First-principles data

[hybrid DFT (HSE06)] Ba₃Fe₂InO₉ (P3̄m1): calculated gap of one spin = 2.77 eV